Computed values

## Ti2Fe4AlGa (space group Pmma), 2 + 2 superlattice
PBEsol results
remark: doubtful
spin polarization near the Fermi level: -29.27 %

## Nd₂MnReGe₂ (space group P4̄m2, tetragonal), 1/1 SL
TM results
spin polarization near the Fermi level: 34.42 %
largest atomic spin magnetic moment: 3.113 μ_B

## CoIrAl₂ (space group P4/mmm, tetragonal), 1/1 SL
r²SCAN results
spin polarization near the Fermi level: 39.56 %
largest atomic spin magnetic moment: 0.577 μ_B